DFT results

formula; case; method; remark; absolute height of the 1st of 3 peaks in the oxygen K-edge absorption spectrum [Mb]; O K-edge XAS peak cross-section (peak 2 of 3) [Mb]; O K-edge absorption cross section at the 3rd of 3 peaks [Mb]
a-InGaZnO4; O atom (neighbours Ga at 1.85 Å (which has 4 O), Zn at 1.97 Å (5 O), In at 2.12 Å (5 O)), defect-free, melt-quenched sample 3, broadened by 1 eV, energy scale aligned to the experimental peak of ZnO; LAK with a full core hole on r2SCAN geometries; "not checked against measurements; a learned potential made the glass"; 1.18; 0.61; 0.47